Calculated properties

At the mBEEF level, ordered Mg0.5Cd0.5S in P-4m2 (-3.6% biaxial strain in the (001) plane) shows a theoretical bandgap energy of 2.96 eV. At the r2SCAN50 level, La3YS6 in P3m1 shows a theoretical bandgap energy of 5.47 eV. At the HSE06+D3(BJ) level, RuNO2F6 in Cmmm (at 3 GPa) shows a theoretical bandgap energy of 3.55 eV. At the MS1 level, Ca2GeS3 in P-3m1 (on the lattice of Ca2SnS3) shows a theoretical bandgap energy of 2.26 eV. At the hybrid DFT (HSE06) level, CaB2SnO6 in R-3c shows a theoretical bandgap energy of 5.87 eV. At the PBEsol+SOC level, Lu2Zn2Al4SiGe in Amm2 shows a theoretical bandgap energy of 0.00 eV. At the hybrid DFT (HSE06) level, YScB4 in Pmmm (1 + 1 superlattice) shows a theoretical bandgap energy of 0.00 eV. According to DSH, AgP2 in P21/c (+1% biaxial strain in the (100) plane) has a theoretical bandgap energy of 1.28 eV. At the SCAN level, CsNaMg2Sb2 in P4mm shows a theoretical bandgap energy of 1.15 eV. Measurements on unstrained SiTe (amorphous) find an optical gap of 1.24 eV (mobility edge to mobility edge transition, pump-probe reflectivity). At the DFT (LDA) level, SiTe in Cmc21 (-1% biaxial strain in the (010) plane) shows a theoretical bandgap energy of 0.21 eV. According to hybrid DFT (HSE06), RbCsMgBr4 in I4mm has a theoretical bandgap energy of 4.93 eV. According to HSE12s, BaIrSiO6 in P312 (remark: doubtful) has a theoretical bandgap energy of 1.33 eV.